When the reaction Ir(EtCp)(chd)* → Ir(cyclo[CH2CHCHCHCHCH])(EtCp)* + H* on Ir(111) (chd: 1,3-cyclohexadiene) is calculated with harmonic transition-state theory on rev-vdW-DF2 (remark: this method missed its lab check on barriers; an adsorbate's ring lies on the surface, and has nearly left its metal), the log₁₀(k_−1/s⁻¹), reverse step, per site with θ = 1 for each reacting adsorbate, T = 300 °C is -13.9.